## cubic cobalt disilicide (#225), Si monovacancy
RPBE + dilute-defect thermodynamics with r2SCAN vibrations results
remark: the same calculation in r2SCAN missed its lab check on diffusion in compounds; the vibrations may not be converged with the k-points
log10 of the equilibrium concentration per lattice site at 400 °C (stoichiometric crystal): -15.0
log10 of the equilibrium concentration per lattice site at 400 °C (0.2 at.% excess Co): -13.1
log10 of the equilibrium concentration per lattice site at 400 °C (0.2 at.% excess Si): -16.3

## tetragonal vanadium trialuminide (#139), Al monovacancy, Strukturbericht D022, Wyckoff position of multiplicity 4, point symmetry -4m2
PBEsol + dilute-defect thermodynamics with r2SCAN vibrations results
remark: the same calculation in r2SCAN missed its lab check on diffusion in compounds
log10 of the equilibrium concentration per lattice site at 400 °C (stoichiometric crystal): -14.4
log10 of the equilibrium concentration per lattice site at 400 °C (0.2 at.% excess Al): -16.5
log10 of the equilibrium concentration per lattice site at 400 °C (0.2 at.% excess V): -12.8

## cubic Al3Lu (#221), Lu-on-Al antisite defect
r2SCAN + dilute-defect thermodynamics with r2SCAN vibrations results
remark: not checked against measurements
log10 of the equilibrium concentration per lattice site at 400 °C (stoichiometric crystal): -14.7
log10 of the equilibrium concentration per lattice site at 400 °C (0.2 at.% excess Al): -24.2
log10 of the equilibrium concentration per lattice site at 400 °C (0.2 at.% excess Lu): -2.7

## hexagonal pentatitanium trisilicide (#193), Ti substituting for Si and paired with an Si self-interstitial, energetically most favorable configuration among those sampled
RPBE + dilute-defect thermodynamics with r2SCAN vibrations results
remark: not checked against measurements
log10 of the equilibrium concentration per lattice site at 400 °C (stoichiometric crystal): -17.3
log10 of the equilibrium concentration per lattice site at 400 °C (0.2 at.% excess Si): -22.1
log10 of the equilibrium concentration per lattice site at 400 °C (0.2 at.% excess Ti): -14.2

## orthorhombic HfAl (#63), native Al interstitial, non-split, open-site interstitial, lowest E_f of those found
PBEsol + dilute-defect thermodynamics with r2SCAN vibrations results
remark: not checked against measurements
log10 of the equilibrium concentration per lattice site at 400 °C (stoichiometric crystal): -21.9
log10 of the equilibrium concentration per lattice site at 400 °C (0.2 at.% excess Al): -19.1
log10 of the equilibrium concentration per lattice site at 400 °C (0.2 at.% excess Hf): -24.8

## trigonal Pt2Al3 (#164), native Pt interstitial, non-split, open-site interstitial, lowest E_f of those found
RPBE + dilute-defect thermodynamics with r2SCAN vibrations results
remark: not checked against measurements
log10 of the equilibrium concentration per lattice site at 400 °C (stoichiometric crystal): -9.8
log10 of the equilibrium concentration per lattice site at 400 °C (0.2 at.% excess Al): -15.3
log10 of the equilibrium concentration per lattice site at 400 °C (0.2 at.% excess Pt): -2.5

## CoSi (P213), Si vacancy
RPBE + dilute-defect thermodynamics with r2SCAN vibrations results
remark: the same calculation in r2SCAN missed its lab check on diffusion in compounds; the vibrations' electronic state is unsure
log10 of the equilibrium concentration per lattice site at 400 °C (stoichiometric crystal): -11.1
log10 of the equilibrium concentration per lattice site at 400 °C (0.2 at.% excess Co): -8.4
log10 of the equilibrium concentration per lattice site at 400 °C (0.2 at.% excess Si): -16.7

## orthorhombic titanium disilicide (#70), Si-on-Ti antisite defect, cell axes in order of increasing length a, b, c
RPBE + dilute-defect thermodynamics with r2SCAN vibrations results
remark: not checked against measurements
log10 of the equilibrium concentration per lattice site at 400 °C (stoichiometric crystal): -17.8
log10 of the equilibrium concentration per lattice site at 400 °C (0.2 at.% excess Si): -2.7
log10 of the equilibrium concentration per lattice site at 400 °C (0.2 at.% excess Ti): -31.0